First-principles data

With r2SCAN+rVV10, we obtain for Y5Te4Se (I4/mmm) (remark: metallic, and in good metals electrons carry most of the heat) a K/μ of 2.29, a longitudinal speed of sound of 4.14 km s⁻¹, a shear sound velocity of 2.17 km s⁻¹, a v_m of 2.43 km s⁻¹, a Debye temperature θ_D of 239 K and a κ_L,min of 0.51 W/m·K.

Calculations on MgPt4Sc3 (P4/mmm) with DFT (r2SCAN) yield an E_form of -1.22 eV atom⁻¹.

With r2SCAN+rVV10 shifted to the HSE06 gap, we obtain for Br6CdCs2Pb (Fm-3m) a n_∞ of 1.98, an electronic dielectric constant of 3.92, a refractive index n (λ = 589 nm) of 2.08, a constringence of 12, a direct absorption edge (α = 1 μm⁻¹) of 3.49 eV and a calculated energy difference ΔE (absorption onset minus band gap) of 0.88 eV.

With r2SCAN+U, we obtain for BaO6VW (C2) an electron effective mass along b of 3.7 m_0 and an electron effective mass along the a axis of 4.4 m_0.

Calculations on grumiplucite (Bi2HgS4) with r2SCAN+rVV10 yield a number of 6s electrons per bismuth atom in filled states of 2.0, a band center ε_6s − E_VBM of occupied Bi states of -9.89 eV, a number of 6p electrons per bismuth atom in filled states of 2.2, a number of 5d electrons per mercury atom in filled states of 9.9, a band center ε_5d − E_VBM of occupied Hg states of -6.47 eV and a number of 3p electrons per sulfur atom in filled states of 4.7.

Calculations on B3CaF12 (P63/m) with DFT (r2SCAN) yield a minimum B–F interatomic distance of 1.38 Å and a minimum Ca–F interatomic distance of 2.38 Å.

With DFT (r2SCAN), we obtain for BaCaSrZn (P4mm) a volume per atom of 40.6 A^3/atom.

With r2SCAN+rVV10, we obtain for CrSSe (P-6m2) a number of 3d electrons per chromium atom in filled states of 5.0, a band center ε_3d − E_VBM of occupied Cr states of -2.38 eV, a number of 4p electrons per selenium atom in filled states of 4.3, a band center ε_4p − E_VBM of occupied Se states of -2.95 eV, a number of 3p electrons per sulfur atom in filled states of 4.4 and a band center ε_3p − E_VBM of occupied S states of -3.42 eV.

With DFT (r2SCAN), we obtain for Co5IrW2 (Amm2) a K_0 of 255 GPa.

With r2SCAN+rVV10, we obtain for (C4H10O2N)Cl·H2O (P1) an elastic constant C45 of -2.3 GPa, an elastic constant C46 of 0.2 GPa and an elastic constant C56 of -1.3 GPa.

Calculations on I6Na2Se (R-3) with r2SCAN+rVV10 yield a splitting of the top two valence bands of 0.00 eV.

With r2SCAN+rVV10, we obtain for Br3Ca2O2 (C2/m) a convex hull distance ΔE_hull of 53 meV/atom, an E_coh of 4.00 eV atom⁻¹ and a mass density of 3.57 g/cm³.

Calculations on Bi2Cu2O4SrTe2 (I4/mmm) with r2SCAN+rVV10 yield a G of 24.8 GPa, an E-modulus of 62.6 GPa, a Poisson ratio (ν) of 0.26, a mass density of 7.35 g/cm³, a bulk modulus (K) of 36.4 GPa and a universal anisotropy factor A_U of 1.4.

With DFT (r2SCAN), we obtain for Cu5Ga2Sc (P4/mmm) a density of states at the Fermi energy of 0.27 per eV per atom.

With DFT (r2SCAN), we obtain for Sc3Ni8Ge (R3m) a Sc 3d PDOS at E_F (states/eV/Sc atom) of 0.51, a Ni 3d PDOS at E_F (states/eV/Ni atom) of 0.68, a Ge 4s PDOS at E_F (states/eV/Ge atom) of 0.036 and a Ge 4p PDOS at E_F (states/eV/Ge atom) of 0.53.

With DFT (r2SCAN), we obtain for La3In5 (Cmcm) an average Bader volume per La atom of 25.8 Å3 and an average Bader volume per In atom of 31.9 Å3.

With DFT (r2SCAN), we obtain for AuCSc2Y (P4/mmm) an Y 4d PDOS at E_F (states/eV/Y atom) of 0.87, a Sc 3d PDOS at E_F (states/eV/Sc atom) of 0.54, an Au 5d PDOS at E_F (states/eV/Au atom) of 0.075 and a C 2p PDOS at E_F (states/eV/C atom) of 0.048.

With DFT (r2SCAN), we obtain for AlLaMnNi3 (P-6m2) an interband imaginary permittivity ε″ at 3 eV of 13 and an interband imaginary permittivity ε″ at 5 eV of 6.9.

With DFT (r2SCAN), we obtain for Pd13Te3 (Fd-3m) an avg. Bader charge (Pd) of -0.11 e and an avg. Bader charge (Te) of 0.46 e.

With r2SCAN+rVV10, we obtain for O2Sb3Sr7 (I4/mmm) an intraband plasma frequency of 1.93 eV, a root mean square (RMS) electron velocity on the Fermi surface of 3.74 ×10⁵ m/s, a resistivity–mean free path product (ρλ) of 52.2 ×10⁻¹⁶ Ω m², a lowest plasma frequency ω_p of 0.99 eV, a maximum plasma frequency of 2.26 eV and a ρ × λ (best axis) of 39.0 ×10⁻¹⁶ Ω m².

With DFT (r2SCAN), we obtain for AcAlCu2 (R-3m) an intraband plasma frequency of 4.86 eV, a root mean square (RMS) electron velocity on the Fermi surface of 5.75 ×10⁵ m/s, a resistivity–mean free path product (ρλ) of 13.7 ×10⁻¹⁶ Ω m², a lowest plasma frequency ω_p of 3.75 eV, a maximum plasma frequency of 5.33 eV and a ρ × λ (best axis) of 12.4 ×10⁻¹⁶ Ω m².

With DFT (r2SCAN), we obtain for IrSc2Y (Pnma) a ρ × λ (worst axis) of 32.3 ×10⁻¹⁶ Ω m² and a degree of transport spin polarisation of -18 %.

With DFT (r2SCAN), we obtain for FLi2N2Ta (Pmmn) an electron effective mass along b of 0.27 m_0 and an electron effective mass along the a axis of 1.5 m_0.

Calculations on Pd2InBi (Pbcm) with DFT (r2SCAN) yield a DOS(E_F) (with SOC) of 0.41 per eV per atom.